orthorhombic Ba5 Cd5 Zn1 (Amm2, #38); HSE06 (remark: doubtful: it includes the strain energy of another functional's geometry); mixing enthalpy with respect to P-6m2 Ba5Zn6 and P-6m2 Ba5Cd6 2.411 meV atom⁻¹